DFT results

Calculations on elpasolite cesium sodium yttrium fluoride with r²SCAN+rVV10 yield a volume of 18 Å³/atom.
Calculations on cubic KUOsO<sub>6</sub> [F-43m, #216] with r2SCAN meta-GGA yield a magnetisation of 0.00 T and a lead of parallel spins over the best other order of -112.6 meV per magnetic atom.
With r²SCAN+rVV10, we obtain for orthorhombic Cs<sub>2</sub>TiS<sub>4</sub> [Cmcm, #63] a density of 3.65 g/cm³, an energy above competing phases of 62 meV/atom and a cohesive energy of 4.06 eV/atom.
With r²SCAN+rVV10, we obtain for Cs₂HgSnTe₄ [I4̄2m] a bulk modulus of 19 GPa.
Calculations on Li3Sr2MnN4 [C2/c] with r2SCAN meta-GGA yield a volume of 12 Å³/atom.
Calculations on TaMoCo3Si [R3m] with r2SCAN meta-GGA yield a volume of 12 Å³/atom.
Calculations on tetragonal Rb<sub>2</sub>HgTeO<sub>4</sub> [P4/mmm, #123] with r²SCAN+rVV10 yield a net magnetic moment of 0.0 μB/atom.
With r2SCAN meta-GGA, we obtain for tetragonal TaVO<sub>5</sub> [P4/n, #85] a formation energy of -2.8 eV/atom.
With r2SCAN meta-GGA, we obtain for trigonal TlPt<sub>2</sub>Se<sub>3</sub> [P-3m1, #164] a volume of 24 Å³/atom.
Calculations on triclinic manganese(IV) fluoride [P-1, #2] with r²SCAN+U yield a formation energy of -2.4 eV/atom. Measurements on MnF4 (phase not stated) find a formation enthalpy of -1108 kJ/mol (298 K).
With r²SCAN+rVV10, we obtain for TaI3Br [P-1] a net magnetic moment of 0.0 μB/atom.
With r2SCAN meta-GGA, we obtain for trigonal nickel(III) phosphate [P3<sub>1</sub>21, #152] (remark: the magnetic order is undecided) a net magnetic moment of 0.5 μB/atom.